Simulation summary

Within derived from HSE06, and from the study of a defect (r2SCAN, against HSE06's band edges), a vanadium dopant on an Al site in InAl2P3 (Cmc21, #36) is found to have an energy separation between the vanadium acceptor level and the closer band edge of 0.50 eV.